Simulation summary

ordered Ge0.5Sn0.25Si0.25O2 (space group No. 1) by PBEsol → d_max from Sn to its first coordination shell 1.945 Å
orthorhombic SnS (space group No. 62), -2.4% (100) biaxial strain by rVV10 → d_max from Sn to its first coordination shell 2.697 Å, ε⊥ (normal to the (100) plane) 1.508 %
SnTiPb2O6 (space group No. 25), at a pressure of 4 GPa by PBEsol → d_max from Sn to its first coordination shell 2.090 Å, ΔV/V0 -3.005 %
CaPtCdSn (space group Amm2), -1.5% biaxial strain in the (010) plane by PBEsol → d_max from Sn to its first coordination shell 3.484 Å, ε⊥ (normal to the (010) plane) 1.298 %
GeSnO3 (space group Amm2), at 7.5 GPa by PBE → d_max from Sn to its first coordination shell 2.142 Å, ΔV/V0 -5.675 %
ordered Sn0.3Ge0.3Si0.4 (space group No. 44), +1.5% [010] uniaxial strain by PBE → d_max from Sn to its first coordination shell 2.808 Å, average strain perpendicular to the loading direction -0.403 %
SnZr2HfO8 (space group No. 38), -1% (010) biaxial strain by PBE → d_max from Sn to its first coordination shell 2.084 Å, ε⊥ (normal to the (010) plane) 0.920 %
Hf2SnGeO8 (space group Cmmm) by PBEsol → d_max from Sn to its first coordination shell 2.098 Å
ordered Sn0.5Si0.5O2 (space group No. 47), at a pressure of 10 GPa by PBE → d_max from Sn to its first coordination shell 2.054 Å, ΔV/V0 -4.302 %
ordered SnS0.5Se0.5 (space group No. 38), at a pressure of 0.5 GPa by rVV10 → d_max from Sn to its first coordination shell 3.010 Å, ΔV/V0 -1.417 %
Sn9Si7 (space group Cmm2), +0.8% biaxial strain in the (001) plane by PBEsol → d_max from Sn to its first coordination shell 2.781 Å, ε⊥ (normal to the (001) plane) -0.749 %
BiSnAu10 (space group No. 5), +0.8% [100] uniaxial strain by PBE → d_max from Sn to its first coordination shell 3.047 Å, average strain perpendicular to the loading direction -0.366 %
Ga4SnSe7 (space group No. 7), +1% [001] uniaxial strain by r2SCAN → d_max from Sn to its first coordination shell 3.097 Å, average strain perpendicular to the loading direction -0.197 %
Ag3SnP7 (space group P21/m), +1% biaxial strain in the (001) plane by r2SCAN → d_max from Sn to its first coordination shell 2.871 Å, ε⊥ (normal to the (001) plane) -0.432 %
ordered Sn0.75Ge0.25O2 (space group No. 65) by PBEsol → d_max from Sn to its first coordination shell 2.084 Å
Pd3Ag3Sn2 (space group Pmm2), +3% biaxial strain in the (001) plane by PBE → d_max from Sn to its first coordination shell 3.054 Å, ε⊥ (normal to the (001) plane) -3.669 %
WSnO5 (space group No. 6), +1.2% [100] uniaxial strain by PBEsol → d_max from Sn to its first coordination shell 2.180 Å, average strain perpendicular to the loading direction -0.223 %
ordered Sn0.5Ge0.5O2 (space group No. 65), +2% (001) biaxial strain by PBEsol → d_max from Sn to its first coordination shell 2.129 Å, ε⊥ (normal to the (001) plane) -1.284 %
SnSSe (space group No. 8), -1% [010] uniaxial strain by PBE+D3(BJ) → d_max from Sn to its first coordination shell 2.718 Å
SnNbS2Se2 (space group No. 10), -1.6% (100) biaxial strain by PBE+D3(BJ) → d_max from Sn to its first coordination shell 2.724 Å, ε⊥ (normal to the (100) plane) 1.169 %
Cu2SnS3 (space group Cc), -3.6% uniaxial strain along [010] by PBEsol → d_max from Sn to its first coordination shell 2.514 Å, average strain perpendicular to the loading direction 1.204 %
Ni3Cu3Sn2 (space group Pmm2) by PBE → d_max from Sn to its first coordination shell 2.756 Å
SnSi11 (space group No. 8), +1.5% (001) biaxial strain by PBEsol → d_max from Sn to its first coordination shell 2.567 Å, ε⊥ (normal to the (001) plane) -1.131 %
Cu2NiSn (space group Amm2) by PBEsol → d_max from Sn to its first coordination shell 2.727 Å
SnTi2Ba3O9 (space group No. 25), +4.5% [010] uniaxial strain by PBEsol → d_max from Sn to its first coordination shell 2.203 Å, average strain perpendicular to the loading direction -1.212 %
Zn2PbSn (space group Pm), +2% biaxial strain in the (001) plane by PBE → d_max from Sn to its first coordination shell 3.104 Å, ε⊥ (normal to the (001) plane) -2.233 %
Sn4CuAu3 (space group No. 10), -1.6% (010) biaxial strain by r2SCAN → d_max from Sn to its first coordination shell 2.952 Å, ε⊥ (normal to the (010) plane) 1.874 %
ordered Sn0.5Ge0.5S0.25Te0.75 (space group No. 8), +1% (010) biaxial strain by PBE → d_max from Sn to its first coordination shell 3.385 Å, ε⊥ (normal to the (010) plane) -0.494 %
NbFeSn2O6 (space group No. 25), +1.6% [010] uniaxial strain by rev-vdW-DF2 → d_max from Sn to its first coordination shell 2.668 Å, average strain perpendicular to the loading direction -0.709 %
yavapaiite-type SnBaP2O8, -3% [010] uniaxial strain by PBE → d_max from Sn to its first coordination shell 2.067 Å, average strain perpendicular to the loading direction 1.226 %
MgSnCd2O4 (space group No. 25), +0.8% (001) biaxial strain by PBE → d_max from Sn to its first coordination shell 2.265 Å, ε⊥ (normal to the (001) plane) -1.308 %
HfSnO4 (space group Cmmm), +1.2% uniaxial strain along [001] by PBEsol → d_max from Sn to its first coordination shell 2.090 Å, average strain perpendicular to the loading direction -0.398 %